DFT results

NbCoAs in Pnma, No. 62
functional: DFT-r2SCAN
density: 9.01 g/cc
ΔE vs. competing phases: 32 meV/atom
cohesive energy per atom: 5.17 eV/atom
density of states at the Fermi level: 0.40 per eV per atom

BaTiN2 in P4/nmm, No. 129
functional: DFT-PBEsol
density: 5.69 g/cc